AgBi11Ta4O28 in P1 by r2SCAN → formation energy from the elements -1.83 eV per atom
(111)-oriented Nb4O5 surface in P42/nmc, tetragonal by r2SCAN → surface energy γ 1.88 J/m^2
ErPrS3 in P21/m, monoclinic by r2SCAN → formation energy from the elements -2.41 eV per atom
(11-20)-oriented Ca3TeO6 surface in R-3, rhombohedral by G0W0 from r2SCAN, with the vacuum from r2SCAN (remark: from the mean of two faces 0.8 eV apart; about 1.5 eV less on a face of like energy) → G0W0 ionization potential 7.11 eV, E_vac − E_CBM (G_0W_0) 1.13 eV
Zn16Sn8Si8BiP31 in P1, triclinic by r2SCANh → computed band gap with SOC 1.63 eV, mass density 4.20 g/cm^3, energy above the convex hull of competing phases 27 meV atom⁻¹
NbTaTi2HfC5 in Cm, monoclinic by r2SCAN → average volume per atom 11.0 Å3/atom
ReW2Si in P4/nmm, tetragonal by r2SCAN → formation energy from the elements -0.13 eV per atom
(001)-oriented Bi10Pb13Te15 surface in Cm, monoclinic by r2SCAN+rVV10 → surface energy γ 0.28 J/m^2
monoclinic AlGaO3 in C2/m, monoclinic by HSE06 → formation energy from the elements -2.56 eV per atom
BeZnSe2 in Pna21, orthorhombic by r2SCAN+rVV10 → bulk elastic modulus 74 GPa
AlSbO4 in I41md, (100) surface by r2SCAN → ionization potential (IP) 7.95 eV
Hg2Be8Po7Te3 in P1, triclinic by r2SCAN (remark: with spin-orbit coupling) → energy above the convex hull of competing phases 41 meV atom⁻¹